Simulation summary

Crystal & System & Theory & Remark & Result \\
\hline
clean nickel (111) surface & ordered monolayer of the alkyne C12H5F17 (R-C≡CH → RCC* + ½ H2, R = 1H,1H,2H,2H-perfluorodecyl), grafting density 3.21 molecules/nm², 1 per simulation cell & rev-vdW-DF2 & - & no. of gauche bonds in tails 0 per cell; average number of bonds anchoring the adsorbate to the surface 6 per molecule; mean bond length between adsorbate C and surface Ni 1.98 Å \\
bare Pt(111) & ordered monolayer of the phosphonic acid C18H39O3P (R-PO(OH)2 → RPO3H* + ½ H2, R = octadecyl), 5 molecules per nm², 1 per cell & rev-vdW-DF2 & includes a rearrangement of the surface & no. of gauche bonds in tails 0 per cell; average number of bonds anchoring the adsorbate to the surface 2 per molecule; mean bond length between adsorbate O and surface Pt 2.17 Å \\
bare rutile SnO2(110) & ordered monolayer of the amine C18H39N (R-NH2 → RNH2*, R = octadecyl), 4.66 molecules per nm², 2 per cell & rev-vdW-DF2 & sensitive to the slab's thickness; not every molecule is bonded to the surface & no. of gauche bonds in tails 0 per cell; average number of bonds anchoring the adsorbate to the surface 0.5 per molecule; molecule–substrate bond length d(N–Sn) 2.26 Å \\
clean tantalum (110) surface & ordered monolayer of the thiol C11H25NS (R-SH → RS* + ½ H2, R = 11-aminoundecyl), grafting density 4.35 molecules/nm², 1 per simulation cell & rev-vdW-DF2 & - & no. of gauche bonds in tails 0 per cell; average number of bonds anchoring the adsorbate to the surface 4 per molecule; mean bond length between adsorbate S and surface Ta 2.59 Å \\
clean silver (111) surface & ordered monolayer of the thiol C11H22S (R-SH → RS* + ½ H2, R = undec-10-enyl), grafting density 4.63 molecules/nm², 1 per simulation cell & rev-vdW-DF2 & without the metal adatoms that real thiolates bind & no. of gauche bonds in tails 0 per cell; average number of bonds anchoring the adsorbate to the surface 2 per molecule; mean bond length between adsorbate S and surface Ag 2.52 Å \\
clean GaN(10$\bar{1}$0) & ordered monolayer of the thiol C12H23F3S (R-SH → RS* + H*, R = 12,12,12-trifluorododecyl, H* on a surface anion), grafting density 2.43 molecules/nm², 2 per simulation cell & rev-vdW-DF2 & - & no. of gauche bonds in tails 0 per cell; average number of bonds anchoring the adsorbate to the surface 1.5 per molecule; mean bond length between adsorbate S and surface Ga 2.42 Å \\
clean cobalt (0001) surface & ordered monolayer of the thiol C11H22S (R-SH → RS* + ½ H2, R = undec-10-enyl), grafting density 3.81 molecules/nm², 1 per simulation cell & rev-vdW-DF2 & - & no. of gauche bonds in tails 0 per cell; average number of bonds anchoring the adsorbate to the surface 3 per molecule; mean bond length between adsorbate S and surface Co 2.22 Å \\
clean iridium (111) surface & ordered monolayer of the alcohol C18H38O (R-OH → RO* + ½ H2, R = octadecyl), grafting density 3.93 molecules/nm², 1 per simulation cell & rev-vdW-DF2 & - & no. of gauche bonds in tails 0 per cell; average number of bonds anchoring the adsorbate to the surface 1 per molecule; molecule–substrate bond length d(O–Ir) 2.01 Å \\
clean TiN(100) & ordered monolayer of the carboxylic acid C19H38O2 (R-COOH → RCOO* + ½ H2, R = octadecyl), grafting density 3.2 molecules/nm², 2 per simulation cell & rev-vdW-DF2 & - & no. of gauche bonds in tails 0 per cell; average number of bonds anchoring the adsorbate to the surface 2 per molecule; mean bond length between adsorbate O and surface Ti 2.09 Å \\
bare MgO(100) & ordered monolayer of the amine C10H6F17N (R-NH2 → RNH2*, R = 1H,1H,2H,2H-perfluorodecyl), 3.79 molecules per nm², 2 per cell & rev-vdW-DF2 & - & no. of gauche bonds in tails 0 per cell; average number of bonds anchoring the adsorbate to the surface 1 per molecule; mean bond length between adsorbate N and surface Mg 2.30 Å \\
clean rutile TiO$_2$(110) & ordered monolayer of the phosphonic acid C18H39O3P (R-PO(OH)2 → RPO3H* + H*, R = octadecyl, H* on a surface anion), grafting density 3.49 molecules/nm², 2 per simulation cell & rev-vdW-DF2 & sensitive to the slab's thickness; protons moved, so the layer isn't quite the equation's product & no. of gauche bonds in tails 0 per cell; average number of bonds anchoring the adsorbate to the surface 1.5 per molecule; mean bond length between adsorbate O and surface Ti 2.07 Å \\
bare β-Mo2N(001) & ordered monolayer of the phosphonic acid C8H19O3P (R-PO(OH)2 → RPO3H* + ½ H2, R = octyl), 3.69 molecules per nm², 2 per cell & rev-vdW-DF2 & r2SCAN+rVV10's magnetism here may be an artefact; protons moved, so the layer isn't quite the equation's product & no. of gauche bonds in tails 0 per cell; average number of bonds anchoring the adsorbate to the surface 3 per molecule; mean bond length between adsorbate O and surface Mo 2.17 Å \\
clean RuAl(110) & ordered monolayer of the sulfonic acid C10H5F17O3S (R-SO3H → RSO3* + ½ H2, R = 1H,1H,2H,2H-perfluorodecyl), grafting density 3.19 molecules/nm², 2 per simulation cell & rev-vdW-DF2 & r2SCAN+rVV10's magnetism here may be an artefact & no. of gauche bonds in tails 0 per cell; average number of bonds anchoring the adsorbate to the surface 2.5 per molecule; mean bond length between adsorbate O and surface Ru 2.21 Å; molecule–substrate bond length d(O–Al) 2.00 Å \\
clean rutile GeO$_2$(110) & ordered monolayer of the alcohol C18H38O (R-OH → RO* + H*, R = octadecyl, H* on a surface anion), grafting density 3.74 molecules/nm², 2 per simulation cell & rev-vdW-DF2 & sensitive to the slab's thickness; protons moved, so the layer isn't quite the equation's product & no. of gauche bonds in tails 0 per cell; average number of bonds anchoring the adsorbate to the surface 1 per molecule; mean bond length between adsorbate O and surface Ge 1.97 Å \\
clean rhodium (111) surface & ordered monolayer of the alcohol C8H18O (R-OH → RO* + ½ H2, R = octyl), grafting density 4.6 molecules/nm², 2 per simulation cell & rev-vdW-DF2 & - & no. of gauche bonds in tails 0 per cell; average number of bonds anchoring the adsorbate to the surface 2 per molecule; mean bond length between adsorbate O and surface Rh 2.12 Å \\
wurtzite ZnO, clean (10$\bar{1}$0) surface & ordered monolayer of the carboxylic acid C13H26O2 (R-COOH → RCOO* + H*, R = dodecyl, H* on a surface anion), grafting density 4.47 molecules/nm², 3 per simulation cell & rev-vdW-DF2 & - & no. of gauche bonds in tails 0 per cell; average number of bonds anchoring the adsorbate to the surface 1.33 per molecule; mean bond length between adsorbate O and surface Zn 1.97 Å \\
clean aluminum (111) surface & ordered monolayer of the alcohol C8H18O (R-OH → RO* + ½ H2, R = octyl), grafting density 4.84 molecules/nm², 1 per simulation cell & rev-vdW-DF2 & - & no. of gauche bonds in tails 0 per cell; average number of bonds anchoring the adsorbate to the surface 3 per molecule; mean bond length between adsorbate O and surface Al 2.06 Å \\